Calculated properties

| Crystal | Space group | Case | Functional | Result |
|---|---|---|---|---|
| O1-NiO2 | P-3m1 | -1.5% uniaxial strain along [0001] | LAK | electron band mass 0.86 m_e |
| FeSiAl | I4mm | - | WC | magnetization M 0.30 Bohr magnetons per atom |